First-principles data

At the rev-vdW-DF2 level, the reaction MoCp(CO)2(NO)* + H* → Mo(CO)2(NO)* + CpH* on Mo(111) (remark: the saddle is only one stage's, and another may be higher; DFT didn't follow the whole path) shows a TS Mo···C distance (bond cleavage) of 2.60 angstrom, a length of the forming C-H bond in the transition state of 1.18 angstrom, a ν‡ (magnitude of the imaginary frequency, fixed slab) of 102 cm⁻¹, a q_ads(TS), net Bader charge of -3.25 e and a ΔZPE‡ (forward) of 0.00 eV.